DFT results

Calculations on KNaO (P4/nmm) with HSE06+D3 yield a net magnetic moment μ of 0.00 μB per atom.

With r²SCAN+U+rVV10, we obtain for CrOCl (chromium(III) oxide chloride) (#59) (remark: the magnetic order is undecided) a net magnetic moment μ of 1.00 μB per atom.

Calculations on ZnBa2Cl6 (#7) with r²SCAN+rVV10 yield a net magnetic moment μ of 0.00 μB per atom.

Calculations on antiperovskite SnHo3C with PBEsol (remark: 4f moments left out) yield a net magnetic moment μ of 0.00 μB per atom.

Calculations on IrTaNa2Sb2 (#115) with r²SCAN+rVV10 yield a net magnetic moment μ of 0.00 μB per atom.

With r²SCAN, we obtain for DyRbO2 (#166) (remark: 4f moments left out) a net magnetic moment μ of 0.00 μB per atom.

Calculations on famatinite Cu3SbS4 (I-42m) with r²SCAN yield a net magnetic moment μ of 0.00 μB per atom.

With r²SCAN+rVV10, we obtain for CuY2O2I3 (#11) a net magnetic moment μ of 0.00 μB per atom.

With HSE06+D3, we obtain for GaI (gallium(I) iodide) (#63) a net magnetic moment μ of 0.00 μB per atom.

With r²SCAN+rVV10, we obtain for CuYCaCl6 (#5) a net magnetic moment μ of 0.00 μB per atom.

Calculations on Be2PoTe (#156) with r²SCAN+rVV10 yield a net magnetic moment μ of 0.00 μB per atom.

With r²SCAN, we obtain for YAl3C3 (R3m) a net magnetic moment μ of 0.00 μB per atom.

With r²SCAN+rVV10, we obtain for Pd2TlSe3 (#164) a net magnetic moment μ of 0.00 μB per atom.

With r²SCAN, we obtain for fluorite-type CuAl2 (Fm-3m) a net magnetic moment μ of 0.00 μB per atom.

With r²SCAN+D4, we obtain for CdSb2O4 (#10) a net magnetic moment μ of 0.00 μB per atom.

Calculations on SnSi37 (#146) with r²SCAN yield a net magnetic moment μ of 0.00 μB per atom.

Calculations on CdPdSb (#216) with PBE yield a net magnetic moment μ of 0.00 μB per atom.

With r²SCAN+rVV10, we obtain for Be2BaS3 (#63) a net magnetic moment μ of 0.00 μB per atom.

With r²SCAN, we obtain for Cs2B9C2N7 (Amm2) a net magnetic moment μ of 0.00 μB per atom.

With PBE, we obtain for RbRhPtPb2 (I-4m2) a net magnetic moment μ of 0.00 μB per atom.

With r²SCAN, we obtain for ZrScCN (#129) a net magnetic moment μ of 0.00 μB per atom.

With r²SCAN, we obtain for CaMg2As2 (P-3m1) a net magnetic moment μ of 0.00 μB per atom.

With r²SCAN+rVV10, we obtain for Bi2SrO6 (#162) a net magnetic moment μ of 0.00 μB per atom.

With r²SCAN+rVV10, we obtain for Mg2Tl2Te3 (#166) a net magnetic moment μ of 0.00 μB per atom.

With r²SCAN, we obtain for LaBN2 (#167) a net magnetic moment μ of 0.00 μB per atom.

With r²SCAN, we obtain for half-Heusler PdLuSb (#216) a net magnetic moment μ of 0.00 μB per atom.

Calculations on Pb2CrO5 (dilead chromate oxide) (#12) with r²SCAN+rVV10 yield a net magnetic moment μ of 0.00 μB per atom.

With r²SCAN+rVV10, we obtain for WCu2Te4 (#121) a net magnetic moment μ of 0.00 μB per atom.

Calculations on Pd6SiAs2 (P-62m) with r²SCAN yield a net magnetic moment μ of 0.00 μB per atom.

With r²SCAN, we obtain for ErGa2Al2 (I4/mmm) (remark: 4f moments left out) a net magnetic moment μ of 0.00 μB per atom.

With PBE, we obtain for HgZr (#123) a net magnetic moment μ of 0.00 μB per atom.

Calculations on Pt2Pr3P (#65) with r²SCAN (remark: 4f moments left out) yield a net magnetic moment μ of 0.00 μB per atom.